First-principles data

According to r²SCAN+rVV10, adsorption structure of TaCl5 on bare, non-hydroxylated α-Al2O3(0001) (molecular adsorption, coverage 0.73 nm⁻²) has a shortest bond length between an Ta atom of the adsorbate and an O atom of the surface of 2.12 Å, a shortest bond length between an Cl atom of the adsorbate and an Al atom of the surface of 2.19 Å and a largest Ta-Cl bond length change, adsorbed minus free molecule of 0.344 Å.